GaAlO3 (No. 161) by DFT-r2SCAN => crystal density 5.32 g/cm3, E_coh 5.67 eV/atom
Hg2Al4Po3Te5 (No. 6) by r2SCAN+rVV10 => computed electronic band gap 1.48 eV